First-principles data

Compound, Method, Remark, Theoretical insulator band gap [eV]
amorphous Lu0.6Zr0.4O1.03N0.44 deposited on gallium nitride, dielectric-dependent PBE0, a learned potential made the glass, 3.883
amorphous Mg0.7Lu0.3O1.15 on GaN, dielectric-dependent PBE0, a learned potential made the glass, 5.564
amorphous Mg0.7Si0.3O1.3 deposited on silicon, dielectric-dependent PBE0, a learned potential made the glass; this method failed its lab check, 7.026
amorphous germanium dioxide deposited on 4H-SiC, dielectric-dependent PBE0, a learned potential made the glass, 6.645
amorphous Nb0.8Sn0.2O1.75N0.44 deposited on 4H-SiC, dielectric-dependent PBE0, a learned potential made the glass, 3.781
amorphous Ba0.6Si0.4O1.4 deposited on gallium arsenide, dielectric-dependent PBE0, a learned potential made the glass; this method failed its lab check, 6.277
amorphous Mg0.7Ga0.3O1.15 on 4H-SiC, dielectric-dependent PBE0, a learned potential made the glass, 5.344
amorphous AlYO3 deposited on 4H-SiC, dielectric-dependent PBE0, a learned potential made the glass, 6.418